crystal	symmetry	case	theory	remark	result
Al2O3 on As-terminated In0.5Ga0.5As(001)	-	As atom (bonded to 1 Ga at 2.42 Å, 1 Al at 2.47 Å and 1 In at 2.66 Å; 5.5 Å from the defect's centre; 1.0 Å into the In0.5Ga0.5As from the interface) at a regular As-As bond with added 2 H (charge 0; 1.2 Å into the In0.5Ga0.5As from the interface) in a stack	HSE06 ΔSCF	atoms' shifts narrowly missed their lab check; one small model of the interface; the alloy is an ordered stand-in; atoms move off their sites	As 3d chemical shift relative to the same atom in the absence of the defect 0.24 eV
LiAl3	Pm-3m, #221	missing aluminum atom neighboring carbon at an interstitial site, in a hole beside the vacant site	LAK + defect scattering theory	not checked against measurements	residual resistivity per atomic percent in the dilute limit 12.2 μΩ cm per at.%
monoclinic zirconia	P2_1/c, #14	fluorine atom occupying an oxygen lattice site neighboring a carbon atom occupying an oxygen lattice site, charge 0, spin 1/2, on the O site with 4 Zr at a mean 2.21 Å and the O site with 3 Zr at a mean 2.09 Å, about C1 symmetry, nucleus: O with 4 Zr at 2.14 to 2.30 Å, 2.75 Å from the atom with the most spin	HSE06	this charge is never the stable one	¹⁷O HFC principal value Aii (lowest in magnitude) -6.65 MHz; ¹⁷O principal hyperfine coupling constant (middle by magnitude) -6.86 MHz; principal component of A(¹⁷O) with the largest absolute value -23.9 MHz; core correction A1c to the ¹⁷O Fermi-contact hyperfine coupling 4.36 MHz
Ru(acac)3(ads) → Ru(CH3C(O)CHC(CH2)O)(acac)2(ads) + H(ads) on Al-precovered Ru(10-15) (5.9 Al/nm²)	-	1.69 nm² cell, acac: acetylacetonate	r²SCAN+rVV10//rev-vdW-DF2	the same calculation in rev-vdW-DF2 missed its lab check on clean surfaces' barriers; it binds differently on the clean surface	ΔETS relative to the clean surface (gas-phase reference for both) 2.65 eV
a-GaZnO (Ga:Zn = 1:1)	-	Zn atom (bonded to 3 O; to 4 O without the defect; 1.78 Å from the defect) at an O vacancy (charge 0; the missing O was bonded to 1 Ga and 3 Zn; nearest metals Zn at 1.6 Å, Ga at 1.6 Å, Zn at 1.8 Å, Ga at 3.0 Å and Zn at 3.0 Å)	LAK on r²SCAN geometries	such values missed their lab check; a learned potential made the glass	nuclear quadrupole coupling constant C_Q of ⁶⁷Zn 26.9 MHz
3C-gallium phosphide	-	hydrogen at an interstitial site neighboring a cadmium atom occupying a gallium lattice site, lowest-energy configuration for each charge state	HSE06	the pair may not be bound; not checked against measurements	relaxation volume ΔV_rel of the -2 charge state, Fermi energy at the valence band edge 12.5 Å³; V_rel (q = -2, EF = CBM) 18.8 Å³; (dE_f/dε_∥)_min over orientations, (001) biaxial strain, tension positive, q = -2, EF = E_VBM -80 meV/%; upper bound over defect orientations of the formation energy change per unit tensile biaxial strain in the (001) plane, charge -2, Fermi level at VBM -77 meV/%; strain derivative of the defect formation energy for uniaxial stress along [110] (tensile strain positive), charge state -2, EF at the VBM, minimum over defect orientations -46 meV/%; max. dE_f/dε over orientations (uniaxial stress ∥ [110], tensile ε > 0, q = -2, EF = E_VBM) -31 meV/%
Ta at the Σ9 (111)/(-1-15)[1-10] asymmetric tilt grain boundary in fcc Cu	-	1.0 solute atoms/nm²	r2SCAN	this method missed its lab check; a lower structure may exist	minimum segregation energy over all sites, relative to the most stable bulk Cu site (negative if bound) -0.47 eV
amorphous In2O3	-	O atom (bonded to 4 In at 2.13 to 2.27 Å), defect-free, quenched sample 5	LAK on r²SCAN geometries	such values missed their lab check; a learned potential made the glass	electric quadrupole coupling constant C_Q of the O-17 nucleus 1.69 MHz